Task: estimate the DFT-PBEsol result for a Si substitutional on Al (Si_Al) (site 1 of 3) in tetragonal Ag4Al3 (I4mm, #107) (substitution level 1/15) (remark: doubtful).
Answer: density of states N(E) averaged over approximately E_F ± 0.4 eV 0.334 states/eV per atom

Task: estimate the HISS result for SrHN (Cmcm).
Answer: theoretical electronic band gap 3.0 eV

Task: estimate the DFT-PBEsol result for a neutral W-site vacancy (V_W) (site 1 of 2) in tetragonal ordered W0.75Mo0.25Si2 (P4/mmm, #123) (supercell of 48 atoms).
Answer: density of states N(E) averaged over approximately E_F ± 0.4 eV 0.173 states/eV per atom

Q: What does DFT-HSE06 give for a (010) slab of monoclinic MgGa2GeO6 (C2/c, #15) (thickness t = 10.4 Å)?
A: The surface energy σ is 1.2 J m⁻².

Task: estimate the PET-OMat-S+D3(BJ) (machine-learned potential) result for monoclinic W3SeS4Te (Cm, #8).
Answer: volume per atom 19 Å³/atom

Q: What does DFT-HSE06 give for a P substitutional on Ga (P_Ga) in tetragonal Ga2S2Te (I41md, #109) (substitution level 1/12)?
A: The substitutional energy is 2.6 eV.

Task: estimate the r²SCAN+rVV10 result for a Li substitutional on Al (Li_Al) in B2 IrAl (substitution level 1/16).
Answer: substitutional energy 0.0 eV

Q: What does DFT-r2SCAN give for a neutral Ta vacancy in Ti3Ta2Ge3 (P63/mcm) (32-atom cell, from the pure elements)?
A: The formation energy E_f is 1.4 eV.

Q: What does PBEsol+D3(BJ) give for a neutral Ag-site vacancy (V_Ag) in tetragonal KAgF4 (I4/mcm, #140) (24 atoms per supercell, pure elements as reference) (remark: doubtful: it includes the strain energy of another functional's geometry)?
A: The formation energy E_f is 6.3 eV.

Q: What does DFT-r2SCAN give for a neutral Cu-on-Rh antisite in Rh4Cu5 (I4/mmm) (27-atom cell)?
A: The average nearest-neighbor outward relaxation at the defect site is -0.015 Å and the max. displacement of host atoms is 0.064 Å.

Q: What does DFT-PBEsol give for an Au substitutional on Pt (Au_Pt) in rhombohedral Pt2Ni3 (R-3m, #166) (with 7.14% gold)?
A: The density of states N(E) averaged over approximately E_F ± 0.4 eV is 1.441 states/eV per atom, the electron spin polarization in an energy window around E_F is -56.72 %, the total spin moment per cell is 18.11 μB and the maximum spin magnetic moment on a single atom is 0.778 μB.

Q: What does DFT-PBEsol give for Ge substituting for Si in SrSiO3 (Pm-3m) (1 in 8)?
A: The theoretical width of the largest electronic gap close to E_F is 2.368 eV and the theoretical gap between the highest occupied and lowest unoccupied levels is 2.368 eV.

Task: estimate the DFT-r2SCAN result for Sc substituting for Zr (next to 5 Rh and 3 Ru) in Zr3RuRh2 (P-3m1) (1 in 18).
Answer: lattice constant a 4.629 Å, c-axis lattice parameter 5.655 Å, mean dopant–neighbour distance over the 8 closest atoms 2.840 Å and relative variation of the volume per atom -0.294 %

Task: estimate the DFT-HSE06 result for monoclinic TiNbCoSi2 (C2/m, #12).
Answer: theoretical electronic band gap 0.0 eV

Task: estimate the SevenNet-0 (machine-learned potential) result for a (001) slab of LiInSi2O6 pyroxene (thickness t = 5.1 Å).
Answer: surface energy σ 1.1 J m⁻²

Task: estimate the DFT-PBEsol result for tetragonal SrScIn (P4/nmm, #129).
Answer: ΔE_f -0.3 eV per atom